Ru(CH2CHCHCH2)(PhEt) adsorbed on Ru(10-15), PhEt: ethylbenzene / r²SCAN+rVV10//rev-vdW-DF2 (remark: the same calculation in rev-vdW-DF2 missed its lab check) / adsorbate binding energy (negative = attractive) -5.07 eV / E_form (ref. Ru(s), CH4(g), H2(g)) 9.53 eV
bare W(110), reaction HfCpCl3 → Hf(C5H5)Cl2* + Cl* (HfCpCl3 = trichloro(cyclopentadienyl)hafnium) at a full inhibitor layer of aniline (bound by aniline → C6H6N* + ½ H2; 2.0 per nm²), 1.48 nm² cell / r²SCAN+rVV10 (remark: not checked against measurements) / energy change of reaction from isolated reactants to adsorbed products -1.18 eV
R-stacked bilayer WS2 sliding from the AbA BcB to the AbA CaC configuration, out-of-plane pressure of 4 GPa, stacking labeled bottom to top, anions in uppercase / optB86b-vdW (remark: not checked against measurements) / cell parameter a (kept at the isolated-layer value) 3.168 Å / change in the potential step ΔV = V(vacuum above) − V(vacuum below) 220.4 mV / switchable 2D polarisation (half the magnitude of the change in vertical dipole per unit area) 0.976 pC/m / 2D elastic stiffness constant C11 of the monolayer 151.2 N/m / 2D elastic stiffness constant C12 of the monolayer 31.5 N/m
gaseous CoH(CH3O)(CO)2(NO) / PW6B95-D3(BJ)//ωB97X-D3(BJ) (remark: spin-contaminated; a species has a lower, rearranged form) / E(triplet) − E(singlet) 28.2 kJ mol⁻¹
amorphous mixed oxide of indium, gallium and zinc in the atomic proportions 4:1:1, In atom (with a share of the trapped electrons; neighbours O at 2.12, 2.25, 2.27 and 2.64 Å; nearest metal In at 3.19 Å; 2.48 Å from the defect) at interstitial H (charge -1; as a hydroxyl; nearest metals In at 2.5 Å, Zn at 2.6 Å, In at 2.7 Å, In at 2.7 Å and In at 3.0 Å) / r²SCAN (remark: not checked against measurements; a learned potential made the glass; it may ionize in a larger cell; metals trap two of the electrons, and in HSE06 such forms are almost never as stable as charge +1; without the cell's charged background, about 0.2 eV higher per unit of positive charge; with the core hole its sign may differ) / ΔEB(In 1s, initial state) with respect to the pristine-film In average 0.09 eV / change in the atom's initial-state In 1s binding energy on introducing the defect -0.31 eV
interstitial H in amorphous In-Ga oxide (In:Ga = 1:5), charge -1, with H bonded to In at 1.76 Å, and 2.58 Å from the nearest O / r²SCAN (remark: a learned potential made the glass; this method's wavenumbers just missed their lab check) / harmonic ν_max of H 1657 1/cm / Bader charge of H -0.40 e
amorphous InGaZnO4, Ga atom (bonded to 4 O; 3.95 Å from the defect) at an O vacancy (charge 0; the missing O was bonded to 2 In and 1 Ga; nearest metals Ga at 1.7 Å, In at 1.9 Å, In at 2.7 Å, In at 3.5 Å and In at 3.6 Å) / r²SCAN (remark: such values missed their lab check; a learned potential made the glass) / gallium-71 quadrupolar coupling C_Q -12.4 MHz / ηQ 0.74
beta-Ga2O3 (C2/m), Cu on Ga's site, charge 0, spin 1, on the Ga site with 6 O at a mean 2.00 Å, about Cs symmetry, nucleus: O with 3 Ga at 1.87 to 2.08 Å and 1 Cu at 1.98 Å, 1.98 Å from the atom with the most spin / DD-PBE0 on HSE06 geometries (remark: the sign means little, as η is near 1) / CQ(¹⁷O) 2.14 MHz
SiH(ads) layer on TiSi2(131) (C54 phase, Si/Ti-term., a < b < c), in-plane cell area 1.11 nm² / rev-vdW-DF2 (remark: at best metastable in rev-vdW-DF2) / Φ(θ = 10.9 nm⁻²) 4.46 eV / average QTAIM (Bader) charge per adsorbate at 10.9 nm⁻² -0.13 e
gas-phase reaction Ga(iBu)3 → GaH(iBu)2 + Me2C=CH2 / PBE0-D3(BJ) (remark: not checked against measurements) / ΔrH(298 K) 105.1 kJ mol⁻¹ / reaction entropy at 298 K and 1 bar 193 J/(mol K)
IrAl (#221), free-standing (110) slab, 0.64 nm thick,, 3 layers of atoms, upper face decorated with ordered hydrogen adatoms (7.9 nm⁻²), J ∥ [001], T = 300 K / PBEsol + non-self-consistent spin-orbit coupling on rescaled r²SCAN geometries (remark: not checked against measurements) / ballistic electrical conductance per unit transverse length 7.61 G₀/nm / ballistic conductance per unit cross-sectional area 0.930 ×10¹⁵ S/m² / ballistic conductance per area normalized to the bulk value 2.85 / CRTA conductivity divided by the bulk value at identical τ 2.32 / ballistic conductance normalised by that of the bare film for the same transport direction 0.890
cyclo[CCHCHCHCH] adsorbed on Al/Ni-terminated NiAl(110) precovered with 12.8 Al per nm², in-plane cell area 0.94 nm² / RPBE//rev-vdW-DF2 (remark: the same calculation in rev-vdW-DF2 missed its lab check on clean surfaces) / ΔE_form (ref. CH4(g) and H2(g)) 7.08 eV / adsorption energy relative to that on the clean surface (positive = destabilized) -0.53 eV
Pd2Si (palladium silicide) (#189), (10-11) slab, outer planes as cut: Pd/Pd/Pd/Pd at depths of 0.0/0.3/0.6/1.1 Å / r²SCAN+rVV10//rev-vdW-DF2 (remark: not checked against measurements) / surface energy per unit area (at mid-range chemical potentials) 2.1 J/m^2
H2F3⁻-induced Si–O bond scission in Si(CH3)3–OSiH3 (low-k OSG cluster model) in aqueous solution, explicit solvation by 3 extra waters, 1 molar etchant, direct channel, not via an adduct / ωB97M-V/SMD//B3LYP-D4 (remark: this method missed its lab check) / complexation free energy at 25 °C (reactant complex minus separated reactants) 29.6 kJ mol⁻¹ / ΔG(TS) vs. isolated reactants at 25 °C (Si–F formation, Si–O scission, 2 H transfers) 76.0 kJ mol⁻¹ / Gibbs free energy change from the separated reactants to the product complex at 25 °C 20.4 kJ mol⁻¹
zinc-blende BP (F-43m), As on B's site, charge +1, 1 unpaired electron / HSE06 (partly with r²SCAN force constants) + T-matrix (remark: not checked against measurements; leaves out scattering by the defect's spin or reorientation; from a small supercell, whose images affect the defect strongly) / resonance frequency for phonon scattering 4.1 THz
BaCu2Ga (R-3m), r2SCAN structure / HSE / ballistic conductance per unit area across the (0001) plane 0.193 ×10¹⁵ S/m² / ballistic conductance per unit area across the (10-10) plane 0.626 ×10¹⁵ S/m² / ballistic conductance per unit area across the (11-20) plane 0.608 ×10¹⁵ S/m² / ballistic conductance per unit area across the (10-11) plane 0.616 ×10¹⁵ S/m²